rev-vdW-DF2//r2SCAN+rVV10 gives acetylacetone (enol) adsorbed on bare β-Si3N4(0001) (coverage 0.67 per nm², reacted: split into C5H7O2 (on N and Si) and H (on N), 1 O-H bond opened) (remark: not checked against measurements; the surface is metastable, as it has a lower form; other products may be lower) a reactive adsorption energy E_ads vs. gas-phase adsorbate (more negative = stronger binding) of -6.82 eV. ωB97M-V//ωB97X-D3(BJ) predicts that gaseous CH (name: methylidyne) has an AIE of 10.67 eV and an adiabatic electron affinity (EA_a) of 1.24 eV. HSE06 ΔSCF on r2SCAN+rVV10 geometries gives an N atom (in C6H16MoN3; bonded to H and Mo; accepting an H bond from O) of the adsorbed product of the step O-Mo(NtBu)2(NMe2)* → O-Mo(NtBu)(NMe2)(NH)* + Me2C=CH2 (earlier: Mo(NtBu)2(NMe2)2 binds at O-H and loses NMe2 as HNMe2) on low-cristobalite SiO₂ (101) facet terminated by single silanols at 4.9/nm² (coverage = 0.61/nm2) (remark: not checked against measurements; the product may have lower forms) a core-level N 1s binding-energy shift (relative to N bonded to C and Mo in gaseous Mo(NtBu)2(NMe2)2) of 0.77 eV. r2SCAN+rVV10 predicts that one Ne atom in amorphous SiBCN (hydrogen content 8 at.%, cell composition Si₂₈B₂₄N₅₄C₈H₁₀) (transition state of the bottleneck hop in one glass model, through a ring of 7 Si, 2 B and 9 N, centred 1.73 Å from the closest atom of the undistorted host, tightest contact 1.84 Å from guest Ne to host H) (remark: the glass is a bond-switching model; the top is approximate, as no saddle converged) has a neon partial charge from Bader analysis of -0.03 e, a largest single-atom displacement of the glass network of 0.17 angstrom and an E_strain (glass) of 0.03 eV. scalar-relativistic MP2 predicts that an isolated system of one neutral lithium atom and one neutral vanadium atom (lowest-energy spin-unrestricted solution found) (remark: unlike r2SCAN's) has a number of spin-up minus spin-down electrons with the atoms 0.25 Å apart of 0.00, a number of spin-up minus spin-down electrons with the atoms 0.3 Å apart of 0.00, a number of spin-up minus spin-down electrons with the atoms 1.1 Å apart of 0.00, a number of spin-up minus spin-down electrons with the atoms 1.2 Å apart of 0.00, a number of spin-up minus spin-down electrons with the atoms 1.3 Å apart of 4 and a number of spin-up minus spin-down electrons with the atoms 1.5 Å apart of 4. LAK on r2SCAN geometries gives an O atom (bonded to 3 In and 1 Zn; 2.62 Å from the defect) at interstitial H (charge -1; as H on metal; nearest metals Zn at 1.7 Å, In at 2.1 Å, Zn at 2.9 Å, Ga at 3.0 Å and In at 3.2 Å) in InGaZnO₄ with an amorphous structure (remark: such values missed their lab check; a learned potential made the glass; usually not the lowest form at this charge; includes a lasting rearrangement of the glass) a nuclear quadrupole coupling constant C_Q of ¹⁷O of 2.17 MHz. harmonic transition-state theory on r2SCAN+rVV10//rev-vdW-DF2 predicts that HI* + Cl* → HCl* + I* over Ru(0001) at an Cl precoverage of 7.9 per nm² (A = 1.02 nm²) (remark: the same calculation in rev-vdW-DF2 missed its lab check on clean surfaces' barriers; the barrier may be too high, as the path starts above the reactants' lowest state) has a log10 of the site-normalized backward rate constant in s⁻¹ at unit coverages, 300 °C of 0.1. LAK on r2SCAN geometries predicts that an O atom (bonded to 1 In, 1 Ga and 2 Zn; 2.46 Å from the defect) at an O vacancy holding one H (charge +1; as H on metal; the missing O was bonded to 3 Ga and 1 Zn; nearest metals Ga at 1.8 Å, Ga at 2.2 Å, Ga at 2.3 Å, Zn at 2.3 Å and Ga at 2.9 Å) in a-In–Ga–Zn–O with cation ratio In:Ga:Zn = 1:3:2 (remark: such values missed their lab check; a learned potential made the glass; the sign means little, as η is near 1) has a nuclear quadrupole coupling constant C_Q of ¹⁷O of 1.87 MHz. r2SCAN molecular dynamics gives the recoil ejection of SiCl3 from the surface of Si(111) with an on-top H monolayer (one per top Si) plus an additional 5.2 HCl per nm² (T = 0 K, supercell area 1.15 nm², one trajectory following a 6.102 eV outward normal recoil of the whole SiCl₃ species, with its Si atom 1.72 Å deeper than the topmost atom and 1 Si–Si bond to the surface) a potential energy gained by the system at time 185.59 fs of 4.47 eV. RPBE gives P substitutional for Al at the θ-CuAl₂ (211) twin boundary (0.74 nm² per solute atom) (remark: not checked against measurements; the solute relaxes over 1 Å off that site) an E_seg at the most stable segregation site, relative to a substitutional site in bulk CuAl₂ (negative if bound) of -0.29 eV. rev-vdW-DF2 predicts that solid Zr(C8H16NO)4 (C8H16NO has SMILES CC(C)N=C([O-])C(C)(C)C) (molecular crystal, space group Cc, 2 formula units per primitive cell) has a mean Zr-O bond length of 2.219 angstrom, a mean Zr-N bond length of 2.314 angstrom, a smallest intermolecular H–H separation of 2.21 angstrom, an intermolecular d_min(C···H) of 2.84 angstrom and a smallest intermolecular C–C separation of 3.50 angstrom. scalar-relativistic r2SCAN predicts that an isolated system of one neutral zinc atom and one neutral iridium atom (lowest-energy spin-unrestricted solution found) has a number of spin-up minus spin-down electrons with the atoms 0.8 Å apart of 1, a number of spin-up minus spin-down electrons with the atoms 0.9 Å apart of 1, a number of spin-up minus spin-down electrons with the atoms 1 Å apart of 1, a number of spin-up minus spin-down electrons with the atoms 1.1 Å apart of 1, a number of spin-up minus spin-down electrons with the atoms 1.2 Å apart of 1 and a number of spin-up minus spin-down electrons with the atoms 1.3 Å apart of 1.